Computed values

The F_O-Si_Y complex in cubic yttrium oxide (Ia-3, No. 206) (charge +2, C1 symmetry, local vibrational mode: the 4th highest of 4) was studied in r²SCAN, where its highest single-atom kinetic energy fraction of the mode among 3 O neighbors at 1.69 Å from the defect Si atom equals 0.36, its fractional contribution to the mode's kinetic energy from the 2nd largest contributor of 3 oxygen atoms 1.69 Å from the defect's silicon equals 0.30, its mode kinetic energy fraction on O at 1.68 Å from the defect's Si equals 0.13, its fractional contribution of the defect's silicon atom to the kinetic energy of the mode equals 0.11 and its fractional contribution to the mode's kinetic energy from the 3rd largest contributor of 3 oxygen atoms 1.69 Å from the defect's silicon equals 0.06. Within r²SCAN, the P_N-F_i complex in wurtzite gallium nitride (P63mc, No. 186) (charge +3, C1 symmetry, local vibrational mode: the 5th highest of 5, in a phonon gap) (remark: the structure may be metastable in r2SCAN) is found to have a fractional contribution of the defect's phosphorus atom to the kinetic energy of the mode of 0.30, a fraction of the mode's kinetic energy on a Ga atom 2.46 Å from the defect's P atom of 0.19, a fractional contribution of the defect's fluorine atom to the kinetic energy of the mode of 0.15, a mode kinetic energy fraction on N at 1.71 Å from the defect's P of 0.09, a fraction of the mode's kinetic energy on a Ga atom 1.93 Å from the defect's F atom of 0.06 and a mode kinetic energy fraction on N at 1.78 Å from the defect's P of 0.02.